Computed values

Calculations on a Si atom (bonded to 1 H at 1.47 Å, 2 O at 1.61 to 1.62 Å and 1 N at 1.72 Å; 1.9 Å from the defect's centre; 4.6 Å into the amorphous Si4O5N2 from the other interface) at an O vacancy (charge +1; spin moment 1 μB; 4.7 Å into the amorphous Si4O5N2 from the interface) in a stack of Si(001) with an overlayer of Si₄O₅N₂ with PBEsol ΔSCF on HSE06 geometries (remark: atoms' shifts narrowly missed their lab check; one small model of the interface; atoms move off their sites; a bond of the stack has broken; the frozen core made Si's shifts 12% too large in test molecules; includes this model's interface dipole) yield an initial-state part of the Si 2p shift (relative to the mean line inside the Si without the defect) of 1.03 eV and a final-state (screening) part of the Si 2p shift (relative to the mean line inside the Si without the defect) of 2.06 eV.